Calculated properties

crystal	space group	method	result
orthorhombic AsTeTi(011) slab	Immm	r2SCAN	adsorption energy E_ads of Cl at the r2SCAN level -0.177 eV
triclinic Ni₂Zn₁₃	P1̄	r2SCAN	adsorption energy E_ads of Cl at the r2SCAN level -1.58 eV; atomic chlorine adsorption energy minus OH adsorption energy from the r²SCAN meta-GGA -0.712 eV
hexagonal GaNbTi(112̄0) slab	P6₃/mmc	r2SCAN	adsorption energy E_ads of Cl at the r2SCAN level -2.858 eV